Calculated properties

We ran r2SCAN on the 4H polytype of SiC containing 10^18.35 Al dopant atoms/cm³ after growth at 1200 °C with anion share 1 (remark: an upper limit) and found that its log10 of the compensating charge concentration in cm⁻³ is 12.